{"formula": "(110) Cu4Au5Mg surface", "sg": "P4/mmm", "case": "d_slab = 9.0 Å", "xc": "r²SCAN", "surface energy [J/m2]": 1.03}
{"formula": "(110) Heusler InNi2U surface", "case": "d_slab = 9.0 Å", "xc": "GGA-PBEsol", "surface energy [J/m2]": 1.48}
{"formula": "PbSe (lead selenide)", "sg": "P63/mmc", "case": "(11-20)-oriented surface, d_slab = 6.3 Å", "xc": "GGA-PBEsol", "surface energy [J/m2]": 0.53}
{"formula": "(100) MgBaO2 surface", "sg": "P4/nmm", "case": "d_slab = 9.8 Å", "xc": "HSE", "surface energy [J/m2]": 0.93}
{"formula": "(111) TaCs2I6 surface", "sg": "Fm-3m", "case": "d_slab = 19.7 Å", "xc": "optPBE-vdW", "remark": "doubtful: it includes the strain energy of another functional's geometry", "surface energy [J/m2]": 0.16}
{"formula": "(010) Al5Cu2CoRh2 surface", "sg": "Amm2", "case": "d_slab = 4.2 Å", "xc": "HSE", "remark": "doubtful: it includes the strain energy of another functional's geometry", "surface energy [J/m2]": 1.62}
{"formula": "(11-20) Zn2LaSrSi2 surface", "sg": "P-3m1", "case": "d_slab = 4.2 Å", "xc": "HSE", "remark": "doubtful: it includes the strain energy of another functional's geometry", "surface energy [J/m2]": 1.10}
{"formula": "LiN3 (lithium azide)", "sg": "R-3m", "case": "(11-20)-oriented surface, d_slab = 6.5 Å", "xc": "MACE-MPA-0 (machine-learned potential)", "surface energy [J/m2]": 0.27}
{"formula": "(110) ordered CdSe0.5Te0.5 surface", "sg": "I-42d", "case": "d_slab = 4.4 Å", "xc": "BLYP", "surface energy [J/m2]": 0.14}
{"formula": "(100) InNa4Br5 surface", "sg": "I4/m", "case": "d_slab = 14.4 Å", "xc": "HSE", "surface energy [J/m2]": 0.14}
{"formula": "RbK2NbO4", "sg": "I-42m", "case": "(100) surface, 5.9 Å film", "xc": "SevenNet-l3i5 (machine-learned potential)", "surface energy [J/m2]": 0.31}
{"formula": "(100) Cu4Co3 surface", "sg": "I4mm", "case": "d_slab = 3.7 Å", "xc": "GGA-PBEsol", "surface energy [J/m2]": 2.28}
{"formula": "(11-20) Sn2CuCo surface", "sg": "P-6m2", "case": "d_slab = 10.0 Å", "xc": "HSE", "remark": "doubtful: it includes the strain energy of another functional's geometry", "surface energy [J/m2]": 0.35}
{"formula": "Hf5Ru4In", "sg": "P4/mmm", "case": "(110) surface, 4.5 Å film", "xc": "r2SCAN+SOC", "remark": "doubtful: it includes the strain energy of another functional's geometry", "surface energy [J/m2]": 1.99}
{"formula": "(110) ordered Zr2.5Ti0.5Zn2 surface", "sg": "P4/mmm", "case": "d_slab = 6.9 Å", "xc": "PET-OMAD-S (machine-learned potential)", "surface energy [J/m2]": 1.65}
{"formula": "(010) Pd4PtMg surface", "sg": "Cmmm", "case": "d_slab = 5.8 Å", "xc": "HSE", "remark": "doubtful: it includes the strain energy of another functional's geometry", "surface energy [J/m2]": 1.48}
{"formula": "(100) Cr2Zr3N5 surface", "sg": "C2/m", "case": "d_slab = 17.5 Å", "xc": "r²SCAN", "surface energy [J/m2]": 1.82}
{"formula": "(001) ZrY2As3 surface", "sg": "I4/mmm", "case": "d_slab = 16.8 Å", "xc": "PET-OMAD-S (machine-learned potential)", "surface energy [J/m2]": 0.74}
{"formula": "(010) ordered Ga0.5Al0.5BP2 surface", "sg": "Cm", "case": "d_slab = 3.5 Å", "xc": "optB88-vdW", "remark": "doubtful: it includes the strain energy of another functional's geometry", "surface energy [J/m2]": 0.81}
{"formula": "Al2PSb", "sg": "R3m", "case": "(11-20) surface, 4.1 Å film", "xc": "GGA-PBEsol", "surface energy [J/m2]": 0.55}
{"formula": "(100) ordered AlP0.6Sb0.4 surface", "sg": "Imm2", "case": "d_slab = 4.1 Å", "xc": "GGA-PBEsol", "surface energy [J/m2]": 0.64}
{"formula": "CoSi", "sg": "Pnma", "case": "(100) surface, 10.6 Å film", "xc": "MACE-MPA-0 (machine-learned potential)", "surface energy [J/m2]": 2.43}
{"formula": "(10-10) In3Rh2La3 surface", "sg": "P-62m", "case": "d_slab = 13.2 Å", "xc": "vdW-DF-cx", "remark": "doubtful: it includes the strain energy of another functional's geometry", "surface energy [J/m2]": 1.32}
{"formula": "(10-11) In3Ag2Au3 surface", "sg": "P63/mcm", "case": "d_slab = 11.0 Å", "xc": "HSE", "remark": "doubtful: it includes the strain energy of another functional's geometry", "surface energy [J/m2]": 0.77}
{"formula": "(100) PdSr2 surface", "sg": "I4/mcm", "case": "d_slab = 7.4 Å", "xc": "GGA-PBEsol", "surface energy [J/m2]": 0.36}
{"formula": "(110) Pd2Ca3As4 surface", "sg": "C2/m", "case": "d_slab = 8.1 Å", "xc": "HSE12s+SOC", "remark": "doubtful: it includes the strain energy of another functional's geometry", "surface energy [J/m2]": 0.73}
{"formula": "(010) Y4LaP5 surface", "sg": "Immm", "case": "d_slab = 11.4 Å", "xc": "r2SCAN+SOC", "surface energy [J/m2]": 0.74}
{"formula": "(100) InIr2U2 surface", "sg": "P4/mbm", "case": "d_slab = 7.6 Å", "xc": "CHGNet 0.3.0 (machine-learned potential)", "surface energy [J/m2]": 0.96}
{"formula": "(001) ordered Hf0.5Ti0.5N surface", "sg": "I41/amd", "case": "d_slab = 4.4 Å", "xc": "GGA-PBEsol", "surface energy [J/m2]": 1.65}
{"formula": "(010) YSeO3F surface", "sg": "P21/m", "case": "d_slab = 7.0 Å", "xc": "HSE", "surface energy [J/m2]": 0.39}
{"formula": "(110) ordered Mg0.5Cd0.5Te surface", "sg": "Pmc21", "case": "d_slab = 15.8 Å", "xc": "r²SCAN", "surface energy [J/m2]": 0.30}
{"formula": "YFeB", "sg": "P4/nmm", "case": "(100) surface, 7.0 Å film", "xc": "SevenNet-l3i5 (machine-learned potential)", "surface energy [J/m2]": 1.48}